Calculated properties

Sr$_{2}$Zn$_{2}$As$_{3}$ in C2/m, #12, Al-on-Zn substitution (site 1 of 2), 1 in 12 / r2SCAN+D4 / substitutional energy: 0.17 eV
MgRuNiGa in F$\bar{4}$3m, #216, neutral Ni on the Ga site, 32-atom cell, from the pure elements / OFR2 (remark: doubtful: it includes the strain energy of another functional's geometry) / E$_{f}$: 1.83 eV
ordered In$_{0.875}$Ga$_{0.125}$P$_{0.5}$As$_{0.5}$ in Pmm2, #25, neutral P interstitial, 32-atom cell, from the pure elements / BLYP (remark: doubtful: it includes the strain energy of another functional's geometry) / E$_{f}$: 3.36 eV
LaCoAl in P2$_{1}$/c, #14 / r2SCAN / V/N: 21.1 Å³/atom
ordered Sc$_{1.5}$In$_{0.5}$HfN$_{3}$ in Pm, #6, neutral Sc on the Hf site (site 1 of 2), 24-atom cell / r2SCAN+D3(BJ) / average DOS within approximately ±0.4 eV of the Fermi level: 0.162 states/eV per atom
CrPdAg$_{2}$ in P4/mmm, #123 / HSE06 / V/N: 16.6 Å³/atom
cubic double perovskite Ba$_{2}$ZnWO$_{6}$, Ta-on-W substitution, 1 in 4 / r2SCAN / maximum site-projected spin moment: 0.083 Bohr magnetons
SnSi$_{3}$C(010) surface in Imm2, #44, 5.6 Å film / PET-MAD-S 1.6 (machine-learned potential) / surface energy γ: 1.35 J m⁻²
L10 FeNi(110) surface, 3.5 Å film / mBEEF / total magnetic moment per atom: 1.88 μ_B/atom
Ag$_{4}$Cu$_{3}$ in R$\bar{3}$m, #166, neutral Ag on the Cu site (next to 12 Cu), 28-atom cell / r2SCAN / average DOS within approximately ±0.4 eV of the Fermi level: 0.261 states/eV per atom
Hg$_{2}$Mo$_{2}$O$_{7}$ in P2/c, #13, vanadium-on-Mo substitution, 1 in 8 / HSE06 (remark: doubtful: the cells may differ in a second way, such as a distortion that only some of them made, so their differences needn't come from the stated change) / calculated largest spacing between adjacent energy levels near the Fermi level: 2.359 eV
Ta$_{3}$Ru$_{4}$Al(110) surface in P4/mmm, #123, 4.3 Å film / MACE-MPA-0 (machine-learned potential) / surface energy γ: 2.02 J m⁻²
YAg$_{4}$Al$_{8}$ in C2/m, #12, neutral Ag on the Al site (12-fold site), 26-atom cell / r2SCAN / average DOS within approximately ±0.4 eV of the Fermi level: 0.255 states/eV per atom
CaTlI$_{3}$ in P2$_{1}$/m, #11 / HISS+SOC / calculated VBM–CBM gap: 3.76 eV
Sc$_{2}$IrCrO$_{8}$ in Cmmm, #65, Cl-on-O substitution (next to 1 Cr and 2 Sc), 12.5% Cl / rSCAN / average DOS within approximately ±0.4 eV of the Fermi level: 0.319 states/eV per atom / DOS spin polarization near E$_{F}$: 35.63 % / M$_{tot}$ per cell: 4.024 Bohr magnetons / maximum site-projected spin moment: 2.319 Bohr magnetons
La$_{2}$STe$_{2}$(110) surface in Cmc2$_{1}$, #36, 8.7 Å film / r2SCAN / ionisation energy: 5.07 eV
Y$_{7}$FeI$_{12}$ in R$\bar{3}$, #148 / r2SCAN0 / calculated largest spacing between adjacent energy levels near the Fermi level: 0.863 eV / calculated HOMO-LUMO gap: 0.863 eV / maximum site-projected spin moment: 1.982 Bohr magnetons
AuCu$_{2}$InS$_{4}$ in I$\bar{4}$2m, #121 / r2SCAN / cell parameter a: 5.434 Å / c: 11.04 Å
VCo$_{4}$Ga$_{3}$, film, in (100) orientation,, about 8 Å thick ({110} on the underlying cubic axes), with Ir for the outermost Co / LDA / vacuum work function: 4.83 eV
SnGe4Te5 in Cm / rev-vdW-DF2 / calculated VBM–CBM gap: 0.30 eV
V2Sn2S3Se5 in Cm / HSE06+D3(BJ) / total magnetic moment per atom: 0.17 μ_B/atom
Ti2Ni in Fd-3m, Lu substituting for Ti (14-fold site), 1 in 16 / N12 / average DOS within approximately ±0.4 eV of the Fermi level: 1.547 states/eV per atom
Fe$_{2}$Co in I4/mmm, #139, neutral vacancy on the Co sublattice, 27-atom cell / r2SCAN / average DOS within approximately ±0.4 eV of the Fermi level: 0.394 states/eV per atom / DOS spin polarization near E$_{F}$: -34.41 % / M$_{tot}$ per cell: 65.51 Bohr magnetons / maximum site-projected spin moment: 3.037 Bohr magnetons
ZrMo2ReS8 in Pmm2, Fe substituting for Mo (site 2 of 2), 1 in 4 / HSE06+D3(BJ) / substitutional energy: 2.47 eV